{"compound": "HgP2N4", "space_group": "I-4", "method": "r2SCAN+rVV10", "formation energy [eV per atom]": -0.28}
{"compound": "Mg₃Pd", "space_group": "No. 63", "method": "r²SCAN", "theoretical band gap [eV]": 0.00}
{"compound": "ZrMnB₄", "space_group": "No. 55", "method": "r²SCAN", "density [g/cm³]": 5.86, "energy above competing phases [meV/atom]": -2, "cohesive energy [eV/atom]": 6.30, "states at Fermi level [per eV per atom]": 0.25}
{"compound": "Li3AlS3", "space_group": "C2221", "method": "r2SCAN+rVV10", "net magnetic moment [μB per atom]": 0.00}